DFT results

Hg$_2$SeTe (space group P3m1), Al$_\text{Hg}$ (next to 3 Se and 1 Te), 1 in 18 by PET-OMat-S (machine-learned potential) => substitution energy E$_{sub}$ -1.05 eV
PtTe2 (space group P-3m1), neutral Pt interstitial, 27-atom cell, Te-rich by PBE+D3(BJ) => energy of formation 2.47 eV